Calculated properties

ordered Hg0.5Cd0.25Zn0.25S (space group I-42m) | r²SCAN | electronic permittivity by r2SCAN 7.19
CaV4O6 (space group P2_1/m) | r2SCAN+U | shear modulus 85 GPa | Young's modulus 220 GPa
α-AuSe (space group C2/m) | optB86b-vdW | density 9.71 g/cm³ | energy above competing phases -21 meV/atom | states at Fermi level 0.14 per eV per atom
TiGeO4 (space group I4_1md), temperature: 300, grain: 20, mass of: Ge, mass: 47.9 | Boltzmann equation in r2SCAN, with Ge's mass set to 47.9 | mean lattice thermal conductivity in grains of 20 nm at 300 K by the Boltzmann equation in r2SCAN, with one element's mass changed 4.94 W/(m K)
BaAg2GeTe4 (space group I222) | HSEsol | theoretical band gap 0.00 eV
YMgIn (space group P-62m) | r2SCAN, with independent particles | film's extinction coefficient k at 193 nm 2.05 | film's refractive index n at 193 nm 0.80
Cu3Nb2O8 (space group P-1) | r2SCAN+U | density 5.59 g/cm³ | energy above competing phases 16 meV/atom
Hf2Se3 (space group Cc) | r²SCAN | net moment 0.00 μB per atom